Calculated properties

| Compound | Space group | Method | Remark | Result |
|---|---|---|---|---|
| RbTlO2 | I-42d | HSE | - | calculated minimum vertical gap between the valence and conduction bands 1.69 eV |
| MgPNS₂ | P2₁/c | r2SCAN+rVV10 | - | calculated minimum vertical gap between the valence and conduction bands 3.30 eV |
| Y₂Ge₃N₄ | P2₁ | r²SCAN | - | calculated minimum vertical gap between the valence and conduction bands 1.58 eV |
| Sr₂NdOsO₆ | C2/m | HSE | 4f levels left out | calculated minimum vertical gap between the valence and conduction bands 2.42 eV; calculated band-gap energy (incl. SOC) 2.12 eV |
| LaMoO₃ | Pnma | HSE | - | calculated minimum vertical gap between the valence and conduction bands 2.59 eV; ρ_calc 7.16 g/cm3; signed distance to the hull of all other phases (positive above) 46 meV per atom |
| Be2AlPN4 | I-4 | r²SCAN | - | calculated minimum vertical gap between the valence and conduction bands 4.30 eV |
| YBO₃ | R3̄c | HSE | - | calculated minimum vertical gap between the valence and conduction bands 7.08 eV |
| ZnMn₄S₅ | I4̄m2 | HSE | - | calculated minimum vertical gap between the valence and conduction bands 3.60 eV |